Simulation summary

With PET-OMAD-S+D3(BJ) (machine-learned potential), we obtain for tetragonal In3Ga2P4As (space group I-4m2) a bulk elastic modulus of 73 GPa.